Calculated properties

| Crystal | Space group | Case | Functional | Electron affinity [eV] |
|---|---|---|---|---|
| ordered In$_{0.2}$Al$_{0.8}$P(100) | I$\bar{4}$ | 4.4 Å thick film | AM05 | 4.56 |
| FePb2C6N6 | P-3 | sheet, 1 layer | HISS | 0.73 |